HSE06 run on Al8SbAs7 (F-43m), Mn on Al's site, an ordered alloy, on the 16e site with 3 As + 1 Sb neighbours at a mean 2.49 Å finished: r_min(Mn–As), charge state q = 0 = 2.49 Å, displacement of Mn from the lattice site in charge state 0 = 0.16 Å, r_min(Mn–As), charge state q = -1 = 2.51 Å, displacement of Mn from the lattice site in charge state -1 = 0.14 Å